DFT results

When an alpha-Sr₂VO₄(001) slab (I4/mmm) (slab: large) is calculated with RPBE, the energy of adsorption of H₂O (GGA-RPBE) is -0.53 eV.
When a GdCu₅(10-10) slab (P6/mmm) (slab: large) is calculated with RPBE, the energy of adsorption of H₂O (GGA-RPBE) is -0.63 eV, the energy of adsorption of NH₃ (GGA-RPBE) is -0.67 eV and the DFT-RPBE adsorption energy of H₂O relative to that of NH₃ is 0.04 eV.
We ran RPBE on the (110) surface of Cr7TiO12 (P1) and found that its energy of adsorption of H₂O (GGA-RPBE) is -0.75 eV.
When the (112) surface of Ni6AlSi (P4/mmm) (slab: large) is calculated with RPBE, the energy of adsorption of H₂O (GGA-RPBE) is -0.11 eV, the energy of adsorption of NH₃ (GGA-RPBE) is -0.54 eV and the DFT-RPBE adsorption energy of H₂O relative to that of NH₃ is 0.426 eV.